Calculated properties

Q: What does r2SCAN give for tetragonal HfSnO4 in I41/a?
A: The electrons per atom (filled shells, Hf 5d) is 1.6, the band centre from the valence band top (filled shells, Hf 5d) is -3.03 eV, the electrons per atom (filled shells, Sn 5s) is 0.6, the band centre from the valence band top (filled shells, Sn 5s) is -6.00 eV, the electrons per atom (filled shells, Sn 5p) is 0.9 and the band centre from the valence band top (filled shells, Sn 5p) is -3.61 eV.

Task: estimate the r²SCAN+rVV10 result for monoclinic RbAg2Sc3Te6 in C2/m.
Answer: electrons per atom (filled shells, Rb 4p) 6.0, band centre from the valence band top (filled shells, Rb 4p) -12.18 eV, electrons per atom (filled shells, Ag 4d) 9.9, band centre from the valence band top (filled shells, Ag 4d) -4.62 eV, electrons per atom (filled shells, Sc 3d) 1.7 and band centre from the valence band top (filled shells, Sc 3d) -2.56 eV

Q: What does r2SCAN give for monoclinic Y2AuGe in P21/m?
A: The electrons per atom (filled shells, Y 4d) is 2.0, the band centre from the Fermi level (filled shells, Y 4d) is -2.42 eV, the electrons per atom (filled shells, Au 5d) is 9.5, the band centre from the Fermi level (filled shells, Au 5d) is -5.32 eV, the electrons per atom (filled shells, Ge 4s) is 1.4 and the band centre from the Fermi level (filled shells, Ge 4s) is -8.58 eV.

Q: What does r²SCAN+U give for orthorhombic CsCoCl3·2H2O in Pcca?
A: The electrons per atom (filled shells, H 1s) is 0.4, the band centre from the valence band top (filled shells, H 1s) is -7.27 eV, the electrons per atom (filled shells, Cl 3p) is 5.7 and the band centre from the valence band top (filled shells, Cl 3p) is -1.43 eV.

Task: estimate the r²SCAN+rVV10 result for orthorhombic Ba3TaAs4 in Pnma.
Answer: electrons per atom (filled shells, As 4p) 4.3 and band centre from the Fermi level (filled shells, As 4p) -2.12 eV

Q: What does r²SCAN+rVV10 give for trigonal KInBr3 in P-3?
A: The electrons per atom (filled shells, K 3p) is 6.0, the band centre from the valence band top (filled shells, K 3p) is -12.34 eV, the electrons per atom (filled shells, In 5s) is 1.1, the band centre from the valence band top (filled shells, In 5s) is -4.56 eV, the electrons per atom (filled shells, In 5p) is 1.5 and the electrons per atom (filled shells, Br 4p) is 5.5.

Q: What does r2SCAN give for monoclinic TiNb2Te4 in C2/m?
A: The electrons per atom (filled shells, Ti 3d) is 2.9, the band centre from the Fermi level (filled shells, Ti 3d) is -1.67 eV, the electrons per atom (filled shells, Nb 4d) is 4.4, the band centre from the Fermi level (filled shells, Nb 4d) is -2.28 eV, the electrons per atom (filled shells, Te 5s) is 1.7 and the band centre from the Fermi level (filled shells, Te 5s) is -11.78 eV.

Q: What does r²SCAN+rVV10 give for monoclinic Ba2ScCl7 in P21?
A: The electrons per atom (filled shells, Ba 5p) is 6.0, the band centre from the valence band top (filled shells, Ba 5p) is -10.90 eV, the electrons per atom (filled shells, Sc 3d) is 1.5, the electrons per atom (filled shells, Cl 3p) is 5.6 and the band centre from the valence band top (filled shells, Cl 3p) is -1.59 eV.

Q: What does r2SCAN give for tetragonal La2Ni3PdSi4 in P-4m2?
A: The electrons per atom (filled shells, Pd 4d) is 9.2, the band centre from the Fermi level (filled shells, Pd 4d) is -4.03 eV, the electrons per atom (filled shells, Si 3p) is 2.9 and the band centre from the Fermi level (filled shells, Si 3p) is -3.23 eV.

Q: What does r2SCAN give for CeHf3O8 in P1?
A: The electrons per atom (filled shells, Ce 5d) is 1.4, the band centre from the valence band top (filled shells, Ce 5d) is -3.16 eV, the electrons per atom (filled shells, Ce 4f) is 0.9, the band centre from the valence band top (filled shells, Ce 4f) is -1.44 eV, the electrons per atom (filled shells, Hf 5d) is 1.6 and the band centre from the valence band top (filled shells, Hf 5d) is -3.24 eV.

Task: estimate the r2SCAN result for monoclinic SrPd3Ag9 in C2/m.
Answer: electrons per atom (filled shells, Pd 4d) 9.6, band centre from the Fermi level (filled shells, Pd 4d) -2.37 eV, electrons per atom (filled shells, Ag 4d) 9.9 and band centre from the Fermi level (filled shells, Ag 4d) -4.66 eV

Q: What does r2SCAN give for alpha-LiIO3?
A: The electrons per atom (filled shells, I 5p) is 2.2, the band centre from the valence band top (filled shells, I 5p) is -4.71 eV, the electrons per atom (filled shells, O 2p) is 5.0 and the band centre from the valence band top (filled shells, O 2p) is -1.98 eV.

Task: estimate the r2SCAN result for monoclinic K2CaPbF6 in P21/c.
Answer: electrons per atom (filled shells, F 2p) 5.8 and band centre from the valence band top (filled shells, F 2p) -2.39 eV

Task: estimate the r2SCAN result for La4CoIn12 in Im-3m.
Answer: electrons per atom (filled shells, La 5d) 2.5, band centre from the Fermi level (filled shells, La 5d) -2.12 eV, electrons per atom (filled shells, La 4f) 0.1, band centre from the Fermi level (filled shells, La 4f) -1.21 eV, electrons per atom (filled shells, Co 3d) 8.0 and band centre from the Fermi level (filled shells, Co 3d) -1.50 eV

Task: estimate the r2SCAN result for Tl2EuP4O12 in I-4.
Answer: electrons per atom (filled shells, Eu 4f) 7.0, band centre from the valence band top (filled shells, Eu 4f) -0.07 eV, electrons per atom (filled shells, P 3p) 0.8, band centre from the valence band top (filled shells, P 3p) -9.09 eV, electrons per atom (filled shells, O 2p) 4.5 and band centre from the valence band top (filled shells, O 2p) -7.42 eV

Q: What does r²SCAN+rVV10 give for monoclinic C10H18CaCl2F2N2O4 in P21?
A: The electrons per atom (filled shells, H 1s) is 0.6, the band centre from the valence band top (filled shells, H 1s) is -5.02 eV, the electrons per atom (filled shells, Cl 3p) is 5.7, the band centre from the valence band top (filled shells, Cl 3p) is -0.72 eV, the electrons per atom (filled shells, F 2p) is 5.2 and the band centre from the valence band top (filled shells, F 2p) is -6.39 eV.